crystal & case & functional & remark & charge state stable throughout the band gap of Si0.75Ge0.25 [e] \\
\hline
a Si dangling bond (backed by three O) with As in place of the Si near the interface of SiO2 on Si0.75Ge0.25(110) strained to Si & 4.3 Å into the amorphous SiO2 from interface 2 & HSE & one site in one model; shallow levels aren't counted & 0.00 \\